DFT results

Compound & Symmetry & Theory & Remark & ω_max(Γ) [cm^-1] \\
\hline
YAlAs₂ & P3m1, No. 156 & DFT-PBEsol & without LO-TO splitting & 328 \\